DFT results

Crystal & Symmetry & Theory & Total spin moment (SOC included) [μB per formula unit] \\
\hline
Bi$_{12}$F$_{5}$O$_{16}$ & P-1 & r2SCAN & 1.00 \\
intermetallic La$_{5}$InSn$_{2}$ & I4/mcm & r2SCAN & 0.99 \\
intermetallic La$_{2}$YPt & Pnma & r2SCAN & 0.45 \\
yttrium ruthenium antimonide (Y$_{6}$RuSb$_{2}$) & P-62m & r2SCAN+rVV10 & 0.96 \\
hafnium cobalt phosphide (HfCo$_{3}$P$_{2}$) & C2/m & r2SCAN & 0.80 \\
strontium bismuth antimonide (Sr$_{10}$Bi$_{3}$Sb$_{3}$) & P-62m & r2SCAN+rVV10 & 1.91 \\
intermetallic La$_{6}$NiSn$_{2}$ & P-62m & r2SCAN & 2.03 \\
intermetallic Y$_{6}$NiIr & Pmc2$_{1}$ & r2SCAN & 0.69 \\
Cl$_{8}$H$_{2}$PtRb & P-1 & r2SCAN+rVV10 & 0.98 \\
intermetallic Ba$_{6}$IrAg & P-31c & r2SCAN & 0.60 \\
lanthanum gallium telluride (La$_{5}$Ga$_{2}$Te$_{2}$) & Cmce & r2SCAN+rVV10 & 3.01 \\
lanthanum rhenium bromide (La$_{7}$ReBr$_{12}$) & R-3 & r2SCAN+rVV10 & 2.23 \\
Hf3CuZn8 & R3m & r2SCAN & 1.85 \\
intermetallic Sc$_{3}$NiSn$_{2}$ & Pnma & r2SCAN & 0.67 \\
intermetallic Y$_{5}$Bi & Cmmm & r2SCAN & 0.95 \\
AsSSb$_{2}$Sr$_{6}$ & P2$_{1}$/c & r2SCAN+rVV10 & 0.97 \\
Sr4RhBi & C2/c & r2SCAN & 0.19 \\
intermetallic Sc$_{5}$Co$_{4}$Sn & P4/mmm & r2SCAN & 1.66 \\
intermetallic Pd$_{14}$CuAu & Amm2 & r2SCAN & 4.60 \\
Ti2Ni5Ir & Pbam & r2SCAN & 0.32 \\
intermetallic Rh$_{3}$PtSn & P-1 & r2SCAN & 0.53 \\
Ba5Pt & Pmma & r2SCAN & 0.34 \\
intermetallic Y$_{9}$Mg$_{4}$Ir & P6$_{3}$/mmc & r2SCAN & 1.03 \\
barium strontium antimonide (Ba$_{2}$Sr$_{3}$Sb$_{3}$) & P6$_{3}$/mcm & r2SCAN+rVV10 & 0.87 \\
intermetallic W$_{3}$MoMn$_{8}$ & P3m1 & r2SCAN & 0.42 \\
La6PtSb2 & P-62m & r2SCAN+rVV10 & 0.81 \\
cerium iridium boride (Ce$_{2}$Ir$_{5}$B$_{2}$) & R-3m & r2SCAN & 0.58 \\
La8Te & P-62m & r2SCAN & 0.36 \\
intermetallic Sc$_{3}$IrAg & Cmcm & r2SCAN & 1.22 \\
Ti6FeSn2 & P-62m & r2SCAN & 0.25 \\
intermetallic Sc$_{4}$RhBi & P2$_{1}$/m & r2SCAN & 1.81 \\
Cu5IrCl12 & C2/m & r2SCAN+U+rVV10 & 3.98 \\